Calculations on the reaction SiH3SiH2SiH2* → SiH2SiH2* + SiH3* on Si-terminated hexagonal MoSi2(10-11) with harmonic transition-state theory on optB88-vdW//rev-vdW-DF2 (remark: the same calculation in rev-vdW-DF2 missed its lab check on barriers; a bond is so stretched that an adsorbate may be little more than its pieces; only an estimate, as no saddle converged; further bonds break past the saddle) yield a log10(kf/s⁻¹) at 200 °C of 3.9, a log10(kf/s⁻¹) at 300 °C of 5.4 and a log10(kf/s⁻¹) at 400 °C of 6.5.